First-principles data

Task: estimate the PET-OMat-S (machine-learned potential) result for MgTe [P42/mnm].
Answer: min. optical phonon freq. at Γ (imag. as negative) 19.08 cm^-1, mean phonon thermal conductivity κph at a temperature of 300 K 4.348 W/(m K), κL (⊥ c, 300 K) 3.914 W/(m K), c-axis phonon thermal conductivity κph at T = 300 K 5.215 W/(m K) and lattice thermal conductivity (κxx + κyy + κzz)/3 at 300 K with one isotope per element 4.455 W/(m K)